Simulation summary

(121)-oriented Cu$_4$Nd$_3$Ge$_4$ surface (Immm)
functional: RPBE
adsorption energy of H by RPBE: -0.38 eV

VNi5 (C2/m)
functional: r²SCAN
remark: the magnetic order is undecided
net moment: 0.3 μB/atom

(0001)-oriented PbCs$_2$B$_6$O$_{12}$ surface (R-3c)
functional: r2SCAN+rVV10
surface energy: 0.2 J/m2

LiRbS (P4/nmm)
functional: HSE06
theoretical least direct gap: 4.03 eV

Ni (Fm-3m), no spin
functional: r²SCAN
energy of formation: 0.1 eV/atom

YNaO$_2$ (C2/c)
functional: HSE06
theoretical band gap: 6.0 eV

(101)-oriented Zr$_2$Hf surface (C2/m)
functional: r²SCAN
surface energy: 1.9 J/m2

phosphorus-doped CdTe with a dopant concentration of 10^20.7 cm⁻³, grown at 1000 °C and anion share 1
functional: VASP (PBEsol)
remark: in holes, at the solubility limit
log10 of the doping limit per cm³: 18.94